First-principles data

- SnGe5 (Imm2), +1.5% biaxial strain in the (010) plane: rSCAN calculated band-gap energy 0.00 eV
- BaMg₆In₂ (P4/mmm): HSE06 calculated band-gap energy 0.00 eV